Computed values

Crystal & Space group & Method & Remark & Excess enthalpy over a mechanical mixture of Cm Ga₄AlSb₅ and Cm In₄AlSb₅ [meV per atom] \\
\hline
In₃Ga₅Al₂Sb₁₀ (indium gallium aluminum antimonide) & Pm & r²SCAN+D3(BJ) & doubtful: it includes the strain energy of another functional's geometry & 8.224 \\
In₃GaAlSb₅ (indium gallium aluminum antimonide) & Pm & r²SCAN+D3(BJ) & doubtful: it includes the strain energy of another functional's geometry & 7.707 \\